Simulation summary

| formula | symmetry | system | method | remark | result |
|---|---|---|---|---|---|
| amorphous In-Ga-Zn oxide (In:Ga:Zn = 1:3:6) | - | Zn atom (bonded to 4 O; 3.78 Å from the defect) at an O vacancy (charge 0; the missing O was bonded to 2 Ga and 2 Zn; nearest metals Ga at 1.5 Å, Zn at 1.6 Å, Zn at 2.3 Å, Ga at 2.7 Å and Ga at 3.5 Å) | r2SCAN meta-GGA | such values missed their lab check; a learned potential made the glass | ⁶⁷Zn C_Q -13.9 MHz; asymmetry η$_Q$ of the quadrupole coupling tensor 0.82 |
| wurtzite gallium(III) nitride | - | As$_{N}$–Li$_{Ga}$, charge 0, atom: As with 3 Ga at 2.34 to 2.35 Å, 1 Li at 2.39 Å and 3 N at 2.82 to 2.89 Å, part of the defect | r²SCAN ΔSCF | such values missed their lab check; HSE06 may give another structure; less sure, as charge may have moved towards the hole | As 3d core-level binding energy shift relative to substitutional As on the Ga site in charge state +2 -4.37 eV; final-state component of the As 3d CLS (vs. As_Ga with q = +2) -0.65 eV |
| an As vacancy near the interface of pseudomorphic In0.5Al0.5As on In0.5Ga0.5As(001) | - | 9.5 Å into the In0.5Ga0.5As from interface 2, at a site bonded to 2 Ga + 2 In | HSE06 hybrid DFT | one site in one model; one charge is only metastable; not converged with the cell's size; this method missed its lab check | ε(+1/-1) − E$_{VBM}$, In$_{0.5}$Ga$_{0.5}$As 0.73 eV; (+1/-1) charge transition level below the CBM of In$_{0.5}$Ga$_{0.5}$As -0.22 eV; ε(+1/-1) − E$_{VBM}$, In$_{0.5}$Al$_{0.5}$As 0.95 eV; (+1/-1) charge transition level below the CBM of In$_{0.5}$Al$_{0.5}$As 0.38 eV; ε(0/-1) − E$_{VBM}$, In$_{0.5}$Ga$_{0.5}$As 0.68 eV; (0/-1) charge transition level below the CBM of In$_{0.5}$Ga$_{0.5}$As -0.17 eV |
| tetragonal STO | I4/mcm | Au$_{Ti}$ defect, charge -2, spin 1/2, about C1 symmetry, nucleus: Au with 6 O at 2.09 to 2.33 Å, part of the defect and with the most spin | DD-PBE0 on HSE06 geometries | transition-metal guests' couplings missed their lab check; this charge is never the stable one; some of the distortion may be the host's own; the orbital term is left out, and may be large | ¹⁹⁷Au isotropic hyperfine coupling constant -161 MHz; b(¹⁹⁷Au) (A$_∥$ = A$_{iso}$ + 2b) -25.1 MHz |
| HfO2 | Pca21 | Y on Hf's site next to interstitial H, charge +1, spin 1/2, about C1 symmetry, nucleus: Y with 8 O at 2.14 to 3.06 Å and 1 H at 2.75 Å, part of the defect, 2.39 Å from the atom with the most spin | PBEsol on HSE06 geometries | the electron may be partly the host's own | Voronoi atomic spin population ρ -0.001 electrons |
| clean anatase TiO$_2$(101) | - | ligand transfer O* + CF4 → O-CF3* + F*, which hands F to a top Ti atom (originally bonded to 5 O), 1.55 nm^2 surface supercell | rev-vdW-DF2//r²SCAN+rVV10 | not checked against measurements | adsorption energy E$_{ads}$ prior to reaction, with negative values for exothermic adsorption -0.19 eV; reaction energy with the separated reactants as the zero of energy -1.13 eV |
| amorphous In-Ga oxide (In:Ga = 1:5) | - | Ga atom (bonded to 4 O; 3.00 Å from the defect) at interstitial H (charge -1; as H on metal; nearest metals Ga at 1.5 Å, Ga at 3.0 Å, Ga at 3.0 Å, Ga at 3.2 Å and Ga at 3.3 Å) | HSE06 on r²SCAN geometries | such values missed their lab check; a learned potential made the glass; usually not the lowest form at this charge; the sign means little, as η is near 1 | ⁷¹Ga C_Q 15.2 MHz |
| amorphous Al$_2$O$_3$ surface with F at an areal density of 7.2 atoms/nm² | - | F atom (bonded to C, and to Al of the surface) of intact adsorbed hexafluorobutadiene, 0.90 nm⁻² coverage | r²SCAN ΔSCF on r²SCAN+rVV10 geometries | its lab check passed, but had no case like this; one small patch, and a learned potential made the glass; the surface is metastable, as it has a lower form | F 1s core ionization energy (relative to the vacuum level of the surface with no adsorbate, calibrated using one experimental peak) 694.74 eV |
| rhenium (Re) | P6$_3$/mmc | unsupported (0001) film with a thickness of 0.45 nm, made, number of atomic layers N = 2 | PBEsol + non-self-consistent spin-orbit coupling on rescaled r²SCAN geometries | - | density of states at the Fermi level 1.19 states/(eV atom) |
| bare m-WO$_3$(001) surface | - | ordered monolayer of the thiol C11H25NS (R-SH → RS* + H*, R = 11-aminoundecyl, H* on a surface anion) | r²SCAN+rVV10 on rev-vdW-DF2 geometries | not checked against measurements; a small difference, which magnifies errors; at one density or more, protons moved, so the layer isn't quite the equation's product | differential reaction energy per molecule from 1.84 to 3.69 molecules/nm² (negative = favorable) -1.9 eV |
| Ni(111) (clean surface) | - | ordered monolayer of the carboxylic acid C11H5F17O2 (R-COOH → RCOO* + ½ H2, R = 1H,1H,2H,2H-perfluorodecyl) | r²SCAN+rVV10 on rev-vdW-DF2 geometries | this kind of calculation missed its lab check | SAM packing density with the lowest energy per adsorbate (2.4 vs 2.75 vs 3.21) 3.21 molecules/nm² |
| amorphous ternary oxide containing indium and zinc in a mole ratio of 2 to 1 | - | O atom (bonded to 1 In and 3 Zn; 3.63 Å from the defect) at an O vacancy (charge +2; the missing O was bonded to 2 In and 1 Zn; nearest metals Zn at 1.5 Å, In at 2.1 Å, Zn at 2.7 Å, In at 2.9 Å and Zn at 3.1 Å) | LAK on r²SCAN geometries | such values missed their lab check; a learned potential made the glass | oxygen-17 quadrupolar coupling C_Q -2.09 MHz |
| Ga$_2$O$_3$ in the amorphous state | - | O atom (bonded to 3 Ga; 3.04 Å from the defect) at an O vacancy (charge +2; the missing O was bonded to 3 Ga; nearest metals Ga at 1.9 Å, Ga at 2.1 Å, Ga at 2.4 Å, Ga at 3.5 Å and Ga at 3.5 Å) | r2SCAN meta-GGA | such values missed their lab check; a learned potential made the glass | oxygen-17 quadrupolar coupling C_Q 4.47 MHz; asymmetry η$_Q$ of the quadrupole coupling tensor 0.67 |
| Mn at the coincidence interface of Ru(0001) with TiN(001) | - | substituting on the most open Ru site, one solute atom per 1.01 nm², matched at 16:11 surface cells, rotated by 4.3°, TiN strained by 3.1% and -0.2% | r2SCAN meta-GGA | not checked against measurements; an idealized interface, with no sites tried inside the TiN | E$_{seg}$ vs. substitutional solute in bulk Ru (E$_{seg}$ < 0: segregation favored) -0.23 eV |
| amorphous ternary oxide containing gallium and zinc in a mole ratio of 2 to 1 | - | Ga atom (neighbours O at 1.87, 1.88, 1.99 and 2.00 Å; H at 1.63 Å; nearest metal Ga at 2.89 Å; 1.63 Å from the defect) at an O vacancy holding one H (charge -1; as H on metal; the missing O was bonded to 2 Ga and 1 Zn; nearest metals Zn at 1.8 Å, Ga at 1.8 Å, Ga at 2.4 Å, Ga at 3.0 Å and Ga at 3.2 Å) | LAK ΔSCF on r²SCAN geometries | not checked against measurements; a learned potential made the glass; it may ionize in a larger cell; metals trap two of the electrons; without the cell's charged background, about 0.2 eV higher per unit of positive charge | ΔE$_B$(Ga 2p) with respect to the pristine-film Ga average -0.12 eV |
| low-cristobalite SiO$_2$(101) (single-silanol coverage: 4.9 nm⁻²) | - | band of the O-H stretch of OH bonded to Ge (one mode per cell) at the reacting site before the step Ge-O-H* + HfCl4 → Ge-O-HfCl3* + HCl (earlier: GeCl4 binds at O-H and loses Cl as HCl, then H2O replaces the grafted group's Cl with OH, releasing HCl (three times)), supercell cross-section 1.6 nm² | r²SCAN+rVV10 | not checked against measurements | IR intensity per cell from the dynamic dipole normal to the surface 62 km/mol |